First-principles data

Ga2Y2S (C2/m) by DFT (r2SCAN) → density of electronic states g(E) within roughly 0.4 eV on either side of the Fermi level 0.220 states/eV per atom
NiRh3 (Pm-3m) by hybrid DFT (HSE06) (remark: doubtful: the cell isn't fully relaxed) → density of electronic states g(E) within roughly 0.4 eV on either side of the Fermi level 0.703 states/eV per atom, spin polarization near the Fermi level -18.71 %, maximum local spin moment 1.139 μ_B
HfAuAg (P4/nmm), Ga substituting for Au, 1 in 8 by MS-B86bl → density of electronic states g(E) within roughly 0.4 eV on either side of the Fermi level 0.416 states/eV per atom
Mo3TaS7Se (P3m1), point defect As(S) (site 3 of 7), 1 out of 28 by HSE06+D3(BJ) → density of electronic states g(E) within roughly 0.4 eV on either side of the Fermi level 0.135 states/eV per atom
ZnCu7 (Fm-3m), point defect V(Zn)⁰, simulation box of 32 atoms by DFT (r2SCAN) → density of electronic states g(E) within roughly 0.4 eV on either side of the Fermi level 0.296 states/eV per atom
Pd5ScTe (P4/mmm), point defect I(Te), 1 out of 4 by DFT (r2SCAN) → density of electronic states g(E) within roughly 0.4 eV on either side of the Fermi level 0.391 states/eV per atom
AlSc2Si2 (Immm) by v2-sregTM → density of electronic states g(E) within roughly 0.4 eV on either side of the Fermi level 0.452 states/eV per atom
IrCoCu2Al6 (P3m1) by DFT (PBEsol) → density of electronic states g(E) within roughly 0.4 eV on either side of the Fermi level 0.286 states/eV per atom, GH 80.88 GPa, modulus of elasticity (Hill average) 202.6 GPa, stiffness matrix element C11 237.0 GPa, stiffness matrix element C12 93.70 GPa, stiffness matrix element C13 67.74 GPa
Rh3MgB (Amm2), point defect B(i)⁰, simulation box of 30 atoms by r²SCAN+SOC → density of electronic states g(E) within roughly 0.4 eV on either side of the Fermi level 0.569 states/eV per atom
AlZn2Pt5 (Pbam) by DFT (r2SCAN) → density of electronic states g(E) within roughly 0.4 eV on either side of the Fermi level 0.355 states/eV per atom
NbPdSi (Pnma), Pt substituting for Pd, 1 in 8 by vdW-DF2 → density of electronic states g(E) within roughly 0.4 eV on either side of the Fermi level 0.566 states/eV per atom
Zn3Rh4Mg (R-3m) by hybrid DFT (HSE06) → density of electronic states g(E) within roughly 0.4 eV on either side of the Fermi level 0.420 states/eV per atom
Ti3Zr5N4 (Pmm2), point defect H(i)⁰, simulation box of 36 atoms by hybrid DFT (HSE06) → density of electronic states g(E) within roughly 0.4 eV on either side of the Fermi level 0.364 states/eV per atom
Ir3Y5 (P6_3/mcm), point defect Au(Ir), 1 out of 12 by DFT (r2SCAN) → density of electronic states g(E) within roughly 0.4 eV on either side of the Fermi level 0.707 states/eV per atom
Sn3CuSr3 (P-1), point defect Ba(Sr) (14-fold site), 1 out of 12 by DFT (r2SCAN) → density of electronic states g(E) within roughly 0.4 eV on either side of the Fermi level 0.326 states/eV per atom
GaZnAuTi (Pmmm), point defect Ga(Au)⁰, simulation box of 32 atoms by HISS → density of electronic states g(E) within roughly 0.4 eV on either side of the Fermi level 0.402 states/eV per atom